[HSE03] Zr₂SiGeO₈ (Imm2, no. 44): calculated energy band gap = 3.86 eV
[r²SCAN] Mn5Si3-type Y₅Si₃, under uniaxial strain of -1.5% in the [0001] direction, other dimensions fixed: D(E) averaged from about 0.4 eV below to about 0.4 eV above E_F = 0.558 states/eV per atom, strain-induced change in total energy = 2.198 meV/atom, uniaxial stress (+ tensile, − compressive) = -1.944 GPa
[rVV10] In₃B₄N₇ (Cm, no. 8), at 2 GPa: m_h* (harmonic average over directions) = 1.546 mₑ
[MACE-MPA-0 (machine-learned potential)] LaCoS3 (R3m), at 4.5 GPa: volume = 17.4 Å³ per atom
[LDA] ScInN₂ (R3̄m, no. 166): m_h* (harmonic average over directions) = 0.413 mₑ
[PBE] LiMnAu₂ (Fm3̄m, no. 225), at 2 GPa: D(E) averaged from about 0.2 eV below to about 0.2 eV above E_F = 0.445 states/eV per atom, mean Fermi velocity ⟨v_F⟩ = 7.932 10⁵ m/s, DOS spin polarization near E_F = -36.43 %, largest on-site spin moment = 4.235 Bohr magnetons
[rev-vdW-DF2] MoSeTe (P6̄m2, no. 187), -1.2% (0001) biaxial strain: calculated energy band gap = 0.52 eV
[PBEsol] TlGaBi₂ (P3m1, no. 156), lattice parameters set to InGaBi₂ values (remark: doubtful): mean Fermi velocity ⟨v_F⟩ = 3.374 10⁵ m/s
[PBEsol] InScNP (P3m1): average electron effective mass = 0.88 mₑ
[PBE] Mg3Cu2O5 (Immm): net magnetization = 0.20 μB per atom
[SevenNet-0 (machine-learned potential)] In3ScO6 (R3): elastic constant C44 = 56.28 GPa, ν_VRH = 0.338, longitudinal acoustic velocity (polycrystalline average) = 6.096 km/s, transverse sound velocity v_t of the polycrystalline aggregate = 3.014 km/s, Debye temperature from elastic constants = 428.7 K
[WC] SiO2 (I-4m2), +0.75% biaxial strain in the (100) plane: average electron effective mass = 0.89 mₑ [expt.: SiO2 (amorphous): electron mass 0.5 m_e (film, tunnelling effective mass, thermally grown thin oxide, Fowler-Nordheim tunnelling)]